Crystal  Symmetry  System  Functional  Remark  Result  expt.
barium orthosilicate  I4/mmm  -  r2SCAN meta-GGA  -  mass per unit volume 6.222 g/cm³; average distance from each atom to its closest neighbor 2.069 Å; lattice parameter a 3.882 Å; lattice constant c 12.98 Å; average nearest-neighbor distance at the 6-coordinate Si site 1.874 Å  Ba2SiO4 (Pnma): density = 5.4 g/cm³
CsRbNa2S2  P4mm  -  PET-MAD-S 1.6 (machine-learned potential)  -  compression modulus 23 GPa  -
Ba3Lu2O6  I4/mmm  -  GGA-PBEsol  without LO-TO splitting  highest-frequency Γ mode without LO–TO splitting 578 cm⁻¹  -
Sr5CaO6  C2/m  -  GGA-PBEsol  -  static dielectric constant 20.7  -
SiGe7  P-4m2  -  GGA-PBEsol  without LO-TO splitting  highest-frequency Γ mode without LO–TO splitting 392 cm⁻¹  -
NiPt5Co2  I4/mmm  -  GGA-PBEsol  -  ΔE_f -0.05 eV atom⁻¹  -
MgSc2ZrO  P4/mmm  -  MACE-MPA-0 (machine-learned potential)  -  lowest zone-centre optic mode frequency (negative when imaginary) 150.8 cm⁻¹  -
Pb2Nb2O7  C2/m  -  DD-r2SCANH+SOC  -  theoretical minimum direct band gap 4.619 eV  -
Hf3W2  R-3m  with the lattice vectors of Ta3W2  r2SCAN meta-GGA  -  average DOS within approximately ±0.2 eV of the Fermi level 0.807 states/eV per atom  -
AcCuF6  C2/m  -  HSE06 hybrid DFT  -  volume per atom 12.7 Å³/atom  -
Ru2Pt  P-6m2  -  GGA-PBEsol  -  ΔE_f 0.04 eV atom⁻¹  -
In6Bi3Te2Se  C2/m  -  HSE06 hybrid DFT  -  ΔE_f -0.18 eV atom⁻¹  -
CuNb2Sb3  P-4m2  +1.5% strain along [001], no Poisson relaxation  HSE06 hybrid DFT  -  average DOS within approximately ±0.2 eV of the Fermi level 0.450 states/eV per atom; strain energy 3.639 meV atom⁻¹; axial stress under uniaxial loading (tensile positive) 3.553 GPa  -
NaIrS2  P-3m1  -  HISS  -  theoretical minimum direct band gap 3.085 eV; hole effective mass m_h* harmonically averaged over directions 0.949 mₑ; polycrystalline shear modulus in the Voigt-Reuss-Hill approximation 46.60 GPa; Hill Young's modulus E_H 118.1 GPa; C11 203.6 GPa; C12 65.44 GPa  -
KCuS  Cmcm  -  r2SCAN+D3(BJ)-ATM  -  static dielectric constant 5.6  -
Ti4Ga2CN  P-3m1  -  SCAN+rVV10  -  theoretical VBM–CBM gap 0.00 eV  -